Calculated properties

P63/mmc Ta3AlC2(0001) on P-4m2 InGaAs2(100) [zincblende (110)]; r2SCAN+rVV10 with HSE06 band edges (remark: this method failed a lab check: a barrier's change between two metals on one substrate); electron barrier -0.236 eV; hole barrier 0.795 eV
Ti<sub>2</sub>AlN(0001) contact to cubic BN(111)A, lattice match 4; r2SCAN+rVV10 with HSE06 band edges (remark: this method failed a lab check: a barrier's change between two metals on one substrate); electron barrier 3.18 eV; hole barrier 2.62 eV
Ir/CdS(10-10) stack; r2SCAN with HSE06 band edges (remark: this method failed a lab check: a barrier's change between two contacts on one III–V crystal; this method failed a lab check: a barrier's change between two nitrides or other such compounds on Si or Ge); electron barrier -0.0806 eV; hole barrier 2.24 eV
Ti/InGaP<sub>2</sub>(001) stack; r2SCAN with HSE06 band edges (remark: this method failed a lab check: a barrier's change between two contacts on one III–V crystal; this method failed a lab check: a barrier's change between two nitrides or other such compounds on Si or Ge); electron barrier 0.719 eV; hole barrier 1.01 eV
Ca/CdS(0001) stack; r2SCAN with HSE06 band edges (remark: this method failed a lab check: a barrier's change between two contacts on one III–V crystal; this method failed a lab check: a barrier's change between two nitrides or other such compounds on Si or Ge); electron barrier -0.688 eV; hole barrier 2.85 eV
TiN(001)/Zr-terminated SrZrO<sub>3</sub>(010); r2SCAN+rVV10 with HSE06 band edges; electron barrier 1.08 eV
Pm-3m RuAl(110) on P42/mnm GeO2(110), fit 3; r2SCAN+rVV10 with HSE06 band edges (remark: this method failed a lab check: a barrier's change between two metals on one substrate); electron barrier 0.894 eV; hole barrier 2.86 eV
Tm(0001) contact to Te(10-10); r2SCAN+rVV10 with HSE06 band edges (remark: this method failed a lab check: a barrier's change between two metals on one substrate; 4f levels left out); electron barrier 0.304 eV; hole barrier 0.108 eV